{"formula": "[Hf(C₃H₄O₃)(H₂O)₆]²⁺(aq)", "case": "dodecahedral, singlet, ligand bound by 1 alcohol O and 1 carboxyl O; ligand, in any protonation state: L-lactate", "xc": "ωB97M-V/SMD//B3LYP-D4 with no outer waters", "Wiberg bond order from Hf to the ligand's alcohol O": 0.87, "Wiberg bond order from Hf to the ligand's carboxyl O": 0.52, "lowest Wiberg bond order from Hf to water": 0.32, "highest Wiberg bond order from Hf to water": 0.40}
{"formula": "the reaction MoBr4* → MoBr3* + Br* on Si-terminated tetragonal MoSi2(112) precovered with 4.0 N(CH3)2 per nm²", "case": "1.24 nm² cell", "xc": "rev-vdW-DF2", "remark": "this method missed its lab check on clean surfaces' barriers; an adsorbed state may be short-lived; the surface itself rearranges; the layer rearranges into a higher form than its reference, and a lower one may exist; the path may rise further; only an estimate, as no saddle converged", "activation barrier from the adsorbed reactant [eV]": 0.85}
{"formula": "tetragonal MgZnSe₂", "sg": "P4̄m2", "case": "Au_Mg center, atomically ordered alloy", "xc": "DFT-HSE06", "remark": "a lower state may be missing; a further charge may be stable", "highest stable charge [e]": 1, "lowest stable charge [e]": -1}
{"formula": "Ni3Si", "sg": "Pm-3m", "case": "interstitial Co", "xc": "RPBE on r²SCAN geometries", "remark": "not checked against measurements", "solution energy (against bulk Co) [eV]": 3.49}